SnLi$_2$Ni$_5$ (I4/mmm, no. 139) / SevenNet-0 (machine-learned potential) (remark: doubtful: it relaxed to a cell whose proportions differ from the given one's by over 8%) / bulk elastic modulus 138 GPa